First-principles data

[transition-state theory on optB88-vdW//r2SCAN+rVV10] methyl-functionalized amorphous SiO₂ (model of SiOCH) with 2.8 Si-CH₃/nm² and 1.4 OH/nm², reaction OH* + toluidine → C7H8N* + H2O (toluidine = p-toluidine), surface cell area 1.45 nm², p = 10 Pa (remark: r2SCAN+rVV10 missed its lab check on sticking probabilities; one patch of a glass that a learned potential made; the slab may have a lower form): Arrhenius activation energy at 250 °C, relative to the adsorbed state = 1.91 eV, log k (base 10, k in s⁻¹) for the surface reaction from the adsorbed state at 250 °C = -6.4, decadic logarithm of the reverse reaction rate constant, k in s⁻¹, at 250 °C = 0.8, log10 of the reaction probability per surface collision at 250 °C = -13.5
[r2SCAN ΔSCF] amorphous phase of In-Ga-Zn-O with 2:1:1 cation stoichiometry, O atom (of a hydroxyl; neighbours Zn at 1.91 Å (which has 4 O), Zn at 2.00 Å (3 O); H at 0.979 Å; 0.98 Å from the defect) at interstitial H (charge -1; as a hydroxyl; nearest metals Zn at 2.5 Å, Zn at 2.6 Å, In at 2.6 Å, In at 2.8 Å and Ga at 2.8 Å) (remark: a learned potential made the glass; metals trap two of the electrons, and in HSE06 such forms are almost never as stable as charge +1; includes a lasting rearrangement of the glass; without the cell's charged background, about 0.2 eV higher per unit of positive charge): O 1s chemical shift in binding energy, referenced to the average of all O sites in the defect-free film = 0.13 eV
[r2SCAN+rVV10] freestanding Hf₀.₅Zr₀.₅O₂ membrane with (011) faces and 4 cation layers, derived from the polar oIII polymorph (Pca2_1), polar axis [001], Hf planes alternating with Zr planes, adsorbed F⁻ (positive face) and F on O sites (negative face), each at a coverage of 1 per 37 Å² (remark: not checked against measurements): surface stress along the 5.25 Å cell edge (tensile positive) = -0.69 N/m, surface stress τ transverse to the 5.25 Å unit-cell edge (τ > 0 tensile) = 3.32 N/m, abs. shear surface stress (along the 5.25 Å cell axis) = 0.01 N/m
[a collision-limit estimate on CCSD(T)//PBE0-D3(BJ)] gas-phase reaction BiBr3 → BiBr2 + Br (remark: not checked against measurements): log10 of an upper bound on the high-pressure rate constant in s⁻¹ at 200 °C = -9.6, log10 of an upper bound on the high-pressure rate constant in s⁻¹ at 300 °C = -4.9, log10 of an upper bound on the high-pressure rate constant in s⁻¹ at 400 °C = -1.7
[r2SCAN] H interstitial near the amorphous SiO₂/amorphous InGaZnO₄ interface, 0.6 Å into the amorphous SiO₂ from interface 2, bonded to 1 O in charge +1 and to 1 In + 1 Zn in charge -1, E_F at the VBM of amorphous InGaZnO₄, vs. H₂ molecules (remark: one site in one model; includes a wider rearrangement of the stack; its depth differs with its charge; not checked against measurements): formation energy (q = -1) = 3.08 eV
[r2SCAN] Ta (Im-3m), Au on Ta's site (remark: the same calculation in PBEsol missed its lab check): relaxation volume = -2.0 Å³, slope of the defect formation energy versus biaxial strain in the (110) plane (tensile positive) = 24 meV/%, strain derivative of the defect formation energy under uniaxial tension along [100] = 6 meV/%
[r2SCAN] InGaZnO₄ quenched into the amorphous state at 270 K ps⁻¹, Ga atom (bonded to 4 O; 3.36 Å from the defect) at interstitial H (charge +1; as a hydroxyl; nearest metals Zn at 2.6 Å, In at 2.6 Å, In at 2.7 Å, Ga at 3.4 Å and Ga at 3.4 Å) (remark: not checked against measurements; a learned potential made the glass; without the cell's charged background, about 0.2 eV higher per unit of positive charge; with the core hole its sign may differ): initial-state Ga 1s core-level shift (CLS) from the mean Ga binding energy in the defect-free film = 0.14 eV, Ga 1s binding energy shift without final-state effects, relative to the same atom in the absence of the defect = 0.18 eV
[PBE0-D3(BJ)] gas-phase reaction SnH2(NMe2)2 → SnH(NMe2)2 + H: BDE at 298 K = 275.6 kJ mol⁻¹, ΔrS(298 K, 1 bar) = 123 J/(mol K)
[r2SCAN-D4//ωB97X-D3(BJ)] dissociative attachment process e + RhF₂Cl → Cl + RhF₂⁻ in the gas phase (remark: not checked against measurements): thermodynamic threshold energy at 0 K = 0.00 eV
[ωB97M-V/C-PCM//B3LYP-D4 with no outer waters and a literature proton hydration energy] aqueous deprotonation with ligand loss [Fe(C₆H₆O₇)(H₂O)₄]⁺ → [Fe(C₆H₅O₇)(H₂O)₃] + H₂O + H⁺, ligand, in any protonation state: citrate (remark: the same calculation in ωB97M-V/SMD missed its lab check): pK_a at 25 °C = -3.9
[LDA] polar Pca2₁ phase of ZrO₂ with 6.25 cat.% Ba and compensating vacancies on 3.12% of O sites, ε_biax = +2%, (001) film, one Zr₃₀Ba₂O₆₂ SQS, monodomain, axes: 1 long, 3 along P (P = 0 in fluorite) (remark: not checked against measurements): C44 = 77 GPa, C55 = 65 GPa, C66 = 82 GPa
[r2SCAN+rVV10] acetylacetone (enol) adsorbed on Si0.5Ge0.5(100)-(2×1), with one H on each dimer atom, molecular adsorbate, areal density 0.82 nm⁻² (remark: one random arrangement of the alloy; at best metastable, as a reacted form is lower in r2SCAN+rVV10): shortest nonbonded O···Ge distance between adsorbate O and surface Ge = 3.27 Å, largest change in O–H bond distance upon adsorption = -0.018 Å